PBEsol predicts that Co4P4Se3S (space group #146) (biaxial ε∥ = +3%, (11-20) plane) has a calculated band gap of 0.58 eV.
WC gives rock-salt TaC (space group Fm-3m) (+1.6% biaxial strain in the (001) plane, other dimensions held) a calculated band gap of 0.00 eV.
HSE06@PBE predicts that TlPbI3 (space group Cmcm) (+1.2% biaxial strain in the (001) plane) has a calculated band gap of 2.73 eV. When unstrained TlPbI3 (Cmcm) is measured, the band gap is 2.3 eV (indirect).
rSCAN gives RbLiGeF6 (space group #149) (biaxial ε∥ = +3%, (11-20) plane) a calculated band gap of 7.02 eV.
OFR2 gives NiAuSn (space group I4/mmm) a calculated band gap of 0.00 eV.
SCAN predicts that AlB3N3Sb (space group #187) (in the unit cell of AlB3N3As) has a calculated band gap of 0.00 eV.
HSE06 gives Sc2TaNbO8 (scandium tantalum niobium oxide) (space group #30) a calculated band gap of 4.51 eV.
PBE0@PBE gives an isolated sheet of B2NSb a calculated band gap of 1.54 eV.
PBEsol predicts that BaAg2GeSe2Te2 (space group Fmm2) has a calculated band gap of 0.00 eV.
r2SCAN predicts that MgY2Ni9 (space group R3m) (+0.75% biaxial strain in the (10-10) plane) has a calculated band gap of 0.00 eV.
HSE06 gives Fe10CoPd (space group C2/m) (+2% uniaxial strain along [010], other dimensions held) a calculated band gap of 0.00 eV.
WC predicts that TlCuO (thallium copper oxide) (space group #11) has a calculated band gap of 0.00 eV.
AM05 predicts that MgPd5Sn (space group P4/mmm) has a calculated band gap of 0.00 eV.
LDA gives Mn8N (manganese nitride) (space group #225) (remark: doubtful: the cell isn't fully relaxed) a calculated band gap of 0.00 eV.
r2SCAN gives NbMoCo intermetallic (space group #8) (at p = 5 GPa) a calculated band gap of 0.00 eV.
r2SCAN predicts that NbZrN2 (space group C2/m) has a calculated band gap of 0.00 eV.
LDA predicts that CrIrTe (chromium iridium telluride) (space group #63) (at p = 6 GPa) has a calculated band gap of 0.00 eV.
HSE06 predicts that Nb3Ir3Ge2Si (space group #189) has a calculated band gap of 0.00 eV.
HSE12s predicts that Yb3Ag2HgGe3 (ytterbium silver mercury germanide) (space group #38) has a calculated band gap of 0.00 eV.
HSE06 gives Zn2Mg3S4Se (space group #160) a calculated band gap of 3.19 eV.
HSE06 gives Cs2Sr2PAs (space group #99) (biaxial ε∥ = -1.5%, (001) plane) a calculated band gap of 1.85 eV.
HSE06 predicts that B2 VRu (space group #221) (at p = 12 GPa) has a calculated band gap of 0.00 eV. As measured, VRu (CsCl type, Pm-3m) at ambient pressure has a band gap of 0 eV (a metal, no gap).
HSE06 predicts that NbPt2Al3 intermetallic (space group #123) has a calculated band gap of 0.00 eV.
HLE17 gives LuNiAl2 intermetallic (space group #63) a calculated band gap of 0.00 eV.